InSiSe3(0001) (R-3, No. 148)
functional: band alignment in G0W0 (on r²SCAN's bands)
G0W0 ionization potential of the most stable surface: 6.79 eV
E_vac − E_CBM (G0W0, most stable face): 4.91 eV

defect chalcopyrite mercury thiogallate(100)
functional: band alignment in G0W0 (on r²SCAN's bands)
remark: about 0.6 eV less on a face of like energy
G0W0 ionization potential of the most stable surface: 8.03 eV
depth of the G0W0 quasiparticle conduction band edge below the vacuum level: 5.00 eV